DFT results

| formula | case | method | remark | ΔE_uptake of the ligand [eV] |
|---|---|---|---|---|
| surface-fluorinated rutile-type SnO2(110) with an areal F density of 9.3 nm⁻² | reaction Sn(C2H5)2* + F* + C2H6(g) → Sn(C2H5)3* + HF(g) at a top Sn atom (originally bonded to 5 O and 1 F), 1.29 nm² surface cell | HSE06-D3(BJ)//r2SCAN+rVV10 | not checked against measurements; a state may be metastable; sensitive to the slab's thickness | 1.50 |